bare TiN(100) surface, reaction [C3H7O]* + MoO2Cl2 → Cl* + [C3H7O]MoO2Cl at a full inhibitor layer of isopropanol (bound by iPrOH → C3H7O* + ½ H2; 5.0 per nm²), 1.78 nm² cell, gas at 10 Pa; transition-state theory on r²SCAN+rVV10 (remark: not checked against measurements; from a constrained structure, not a true saddle; the products lie above the transition state; the top may be a constrained point on the way into the layer; with estimated vibrations); log10 γ (γ = reaction probability per collision) at 400 °C -6.0